DFT results

optB88-vdW run on Ti₃CN₂ (Immm) finished: DOS within ~0.2 eV of EF = 0.363 states/eV per atom
DFT-PBE run on Zr₂TaC₃ (I4/mmm) finished: DOS within ~0.2 eV of EF = 0.238 states/eV per atom
DFT-PBE run on (11-20) MgPtO₂ surface (R-3m), 5.9 Å film finished: DOS within ~0.2 eV of EF = 1.072 states/eV per atom
WC run on (001) CoAl₂ surface (I4/mmm), 12.4 Å film finished: DOS within ~0.2 eV of EF = 0.764 states/eV per atom
DFT-PBE run on PtPdAuIn (Pmm2) finished: DOS within ~0.2 eV of EF = 0.288 states/eV per atom, mean Fermi speed = 8.303 10⁵ m/s
DFT-r2SCAN run on (100) Be₃Ni surface (I4/mmm), 9.4 Å film finished: DOS within ~0.2 eV of EF = 0.268 states/eV per atom
DFT-PBE run on ruthenium, (0001)-oriented slab, about 11 Å thick, with Mo for the outermost Ru finished: DOS within ~0.2 eV of EF = 1.160 states/eV per atom
DFT (LDA) run on 1T-tantalum diselenide (P-3m1), freestanding sheet, 1 layer finished: DOS within ~0.2 eV of EF = 0.620 states/eV per atom
DFT-PBEsol run on (10-10) Mn₃FeTe₄ surface (P-3m1), 7.1 Å film finished: DOS within ~0.2 eV of EF = 0.819 states/eV per atom, spin polarisation near the Fermi level = 0.12 %, largest on-site spin moment = 3.637 μB
DFT-PBE run on (10-10) AuCu₃Sn₄ surface (P-3m1), 3.7 Å film finished: DOS within ~0.2 eV of EF = 0.527 states/eV per atom
vdW-DF2 run on (10-10) hexagonal Laves phase ZrOs₂ surface, 13.4 Å film finished: DOS within ~0.2 eV of EF = 1.146 states/eV per atom
DFT-PBE run on Ru₂PtNi (C2/m) finished: DOS within ~0.2 eV of EF = 1.517 states/eV per atom, mean Fermi speed = 2.917 10⁵ m/s
DFT-PBE run on HfZr2CN2 (I4mm), (110) surface, 9.2 Å film finished: DOS within ~0.2 eV of EF = 0.203 states/eV per atom
r2SCAN+D3(BJ) run on Ge3Si2C (Imm2), (100) surface, 7.2 Å film finished: DOS within ~0.2 eV of EF = 0.168 states/eV per atom
DFT-PBE run on (001) PtGa surface (P2₁3), 9.9 Å film finished: DOS within ~0.2 eV of EF = 0.359 states/eV per atom
DFT-PBEsol run on nickel monosilicide, (001)-oriented slab, about 14 Å thick finished: DOS within ~0.2 eV of EF = 0.400 states/eV per atom